Computed values

r2SCAN+rVV10 gives the Na3OSb(001) surface in P2_1 a surface energy σ of 0.54 J/m^2. r2SCAN gives the BaH12Ir2Nd2Te(110) surface in C2/m a surface energy σ of 0.35 J/m^2.